Simulation summary

C12F12 (space group P63/m, #176) by r2SCAN+rVV10 => crystal density 2.22 g/cm3, E_hull (compound itself excluded from the hull) 343 meV per atom, crystal binding energy relative to isolated atoms 5.23 eV atom⁻¹ [lab value: C12F12 (phase not stated): density = 2.7 g/cm³]
Ti5Ge4 (space group Pnma, #62), F_{i} by r2SCAN => binding energy of a single interstitial F atom 2.11 eV, relaxation volume of one F interstitial 9.3 Å3, change in total magnetization of the cell upon insertion of one F atom 0.00 Bohr magnetons
Sr2BeN2 (space group I4/mmm, #139) by r2SCAN => shear modulus G 31 GPa, modulus of elasticity 81 GPa
CaYCuAs2 (space group P63mc, #186), (11-20) slab by r2SCAN => valence band maximum below the vacuum level 4.12 eV
Ga4GeSb2Te (space group I-4, #82) by r2SCAN => incompressibility 53 GPa
Ni2GeO4 (space group Fd-3m, #227), (100) slab by r2SCAN+U+rVV10 (remark: may be polar) => surface energy 1.94 J m⁻²
Rb2Pd2Hg (space group R-3m, #166) by r2SCAN+rVV10 => crystal density 5.01 g/cm3, E_hull (compound itself excluded from the hull) 9 meV per atom, crystal binding energy relative to isolated atoms 2.40 eV atom⁻¹, DOS(E_F) 0.42 per eV per atom
Ba3PbBr4F4 (space group P4mm, #99) by HSE06+D3 => calculated E_gap 4.95 eV
ordered Cd0.5Zn0.5Te (space group I-42d, #122), Ge_{Te} by r2SCAN+rVV10, against HSE06's band edges => donor ionisation energy (E_C − E_D) 1.68 eV, acceptor level position above E_v 0.59 eV, min(E_T − E_V, E_C − E_T) for the deepest defect level 0.61 eV
ZnPbBiSb (space group R3m, #160) by r2SCAN+rVV10 => crystal density 7.42 g/cm3, E_hull (compound itself excluded from the hull) 129 meV per atom, crystal binding energy relative to isolated atoms 2.43 eV atom⁻¹, DOS(E_F) 0.19 per eV per atom
BaGdCl5 (space group C2/c, #15) by r2SCAN (remark: the magnetic order is undecided) => largest atomic magnetic moment 6.97 Bohr magnetons, magnetization 0.45 T, magnetic energy difference ΔE = E_other − E_FM (lowest-energy other order) 0.0 meV per magnetic atom
Ti3Ir3Al2 (space group P4/mmm) by r2SCAN => shear modulus G 104 GPa, modulus of elasticity 263 GPa